DFT results

Task: estimate the DFT-PBE result for the V_Zn^× defect (site 2 of 2) in hexagonal zinc telluride in P63mc (Te-rich case, periodic cell with 32 atoms) (remark: doubtful: it includes the strain energy of another functional's geometry).
Answer: formation energy 0.82 eV